Computed values

At the CHGNet 0.3.0 (machine-learned potential) level, a (001)-oriented V surface [Pm-3n] (11.2 Å slab) shows a surface energy of 2.20 J/m². Experiment gives V (bcc, Im-3m) a mean surface energy of 2.5 J/m².

At the AM05 level, a (11-20)-oriented Sc4InSnC2 surface [P-6m2] (6.6 Å slab) (remark: doubtful: it includes the strain energy of another functional's geometry) shows a surface energy of 1.50 J/m².

At the LDA level, the (010) surface of Ca2CuGe2 [C2/m] (4.3 Å film) (remark: doubtful: it includes the strain energy of another functional's geometry) shows a surface energy of 1.15 J/m².

At the PBEsol level, a (10-11)-oriented PdTl2F6 surface [P-3m1] (10.4 Å slab) shows a surface energy of 0.13 J/m².

At the HSE06 level, a (110)-oriented MgGa2 surface [I4/mmm] (8.6 Å slab) (remark: doubtful: it includes the strain energy of another functional's geometry) shows a surface energy of 0.57 J/m².

At the LDA level, a (110)-oriented Ta3Ru2Al surface [P4/mmm] (4.2 Å slab) (remark: doubtful: it includes the strain energy of another functional's geometry) shows a surface energy of 2.49 J/m².

According to BEEF-vdW, a (001)-oriented LaIrO4 surface [P21/c] (7.4 Å slab) (remark: doubtful: it includes the strain energy of another functional's geometry) has a surface energy of 0.91 J/m².

According to LDA, a (10-10)-oriented Nb5Mo4 surface [P-3m1] (7.8 Å slab) (remark: doubtful: it includes the strain energy of another functional's geometry) has a surface energy of 3.19 J/m².

According to HSE06, a (010)-oriented Nb2W2Mo surface [Fmm2] (9.0 Å slab) (remark: doubtful: it includes the strain energy of another functional's geometry) has a surface energy of 3.06 J/m².

At the HSE06 level, the (11-20) surface of SrCaCu2As2 [P-3m1] (6.3 Å film) shows a surface energy of 1.02 J/m².

At the PET-OMAD-S (machine-learned potential) level, the (001) facet of halite (NaCl) (5.6 Å slab) shows a surface energy of 0.16 J/m². In experiments on it, the surface energy is 0.3 J/m² ((001) face, extrapolated to 0 K, cleavage or contact angle).

At the PBEsol level, a (010)-oriented Cu2SiSeTe2 surface [Cmc21] (10.5 Å slab) shows a surface energy of 0.19 J/m².

At the LDA level, the (100) surface of V4Ru4Ni5 [I4/m] (4.6 Å film) (remark: doubtful: it includes the strain energy of another functional's geometry) shows a surface energy of 3.45 J/m².

According to AM05, a (110)-oriented La2Fe2P2N surface [C2/m] (6.9 Å slab) (remark: doubtful: it includes the strain energy of another functional's geometry) has a surface energy of 1.61 J/m².

At the optPBE-vdW level, a (110)-oriented Sc6As2S surface [C2/m] (14.1 Å slab) (remark: doubtful: it includes the strain energy of another functional's geometry) shows a surface energy of 1.46 J/m².

At the HSEsol level, a (10-10)-oriented ScOsGe surface [P-62m] (6.0 Å slab) (remark: doubtful: it includes the strain energy of another functional's geometry) shows a surface energy of 2.60 J/m².